compound & symmetry & case & method & tensile surface stress τ averaged over in-plane directions [N/m] \\
\hline
Zr3TiN & C2/m & (11-1) surface, ending in Zr over Zr2Ti & r2SCAN & 1.5 \\
LuPt$_2$Si$_2$ & No. 129 & (112)-oriented surface, PtSi-terminated, with Lu$_2$Pt$_2$Si$_2$ beneath & r2SCAN & 2.7 \\
YRu$_2$P$_2$ & No. 139 & (101)-oriented surface, P-terminated, with Ru beneath & r2SCAN & 1.3 \\
La$_2$Rh$_3$Sn$_5$ & No. 72 & (101)-oriented surface, Rh-terminated, with Sn beneath & r2SCAN & 0.8 \\
Pb$_3$O(OH)$_2$I$_2$ & No. 12 & (001)-oriented surface, I-terminated, with Pb beneath & r2SCAN & 0.4 \\
Zr$_3$TaC$_4$ & No. 221 & (110)-oriented surface, terminated by a half-occupied layer of Zr$_2$C$_2$, with ZrTaC$_2$ beneath & r2SCAN & 0.9 \\
zircon-type dysprosium chromate & - & (100)-oriented surface, O-terminated, with DyCrO$_2$ beneath & r2SCAN & 1.4 \\
wolframite-type MgMoO4 & P2/c & (010) surface, ending in 2 O over Mg & r2SCAN & 0.6 \\
LuRh$_3$B & No. 221 & (110)-oriented surface, terminated by a half-occupied layer of Rh, with LuRhB beneath & r2SCAN & 2.0 \\
hexagonal NiSe & P63/mmc & (10-10) surface, ending in Se over 2 Ni & r2SCAN & 1.7 \\
BaPtGa & No. 198 & (100)-oriented surface, BaGa-terminated, with Pt beneath & r2SCAN & 0.6 \\
LaFeSi$_2$ & No. 63 & (100)-oriented surface, LaFeSi$_2$-terminated, with LaFeSi$_2$ beneath & r2SCAN & 1.5 \\
ScMn$_4$Al$_8$ & No. 139 & (110)-oriented surface, terminated by a half-occupied layer of Mn, with 2 Al beneath & r2SCAN & 1.2 \\
NbWB$_3$ & No. 63 & (110)-oriented surface, Nb-terminated, with W beneath & r2SCAN & 3.2 \\
GeTe2 & I-42d & (100) surface, ending in half a plane of Ge over 2 Te & r2SCAN+rVV10 & 0.7 \\
W$_2$CoB$_2$ & No. 71 & (001)-oriented surface, terminated by a half-occupied layer of CoB$_2$, with W beneath & r2SCAN & 3.8 \\
CaPdPb & No. 189 & (10$\bar{1}$0)-oriented surface, terminated by a half-occupied layer of CaPdPb, with Pb beneath & r2SCAN & 0.4 \\
Rb$_2$GeS$_3$ & No. 12 & (001)-oriented surface, S-terminated, with Rb beneath & r2SCAN+rVV10 & 0.3 \\
MnFeGe & No. 164 & (0001)-oriented surface, terminated by a half-occupied layer of Mn, with Ge beneath & r2SCAN & 1.5 \\
Y$_2$BiSb & No. 166 & (10$\bar{1}$1)-oriented surface, terminated by a half-occupied layer of Bi, with Y beneath & r2SCAN+rVV10 & 0.1 \\
SbOF$_3$ & No. 2 & (001)-oriented surface, F-terminated, with F beneath & r2SCAN+rVV10 & 0.4 \\
Fe8N & I4/mmm & (101) surface, ending in half a plane of N over 3 Fe & r2SCAN & 2.1 \\
YbPtSb & No. 216 & (100)-oriented surface, terminated by a half-occupied layer of Pt, with YbSb beneath & r2SCAN & 0.2 \\
Y$_3$Mg$_2$RhIr$_2$In & No. 38 & (010)-oriented surface, Y-terminated, with Ir beneath & r2SCAN & 0.6 \\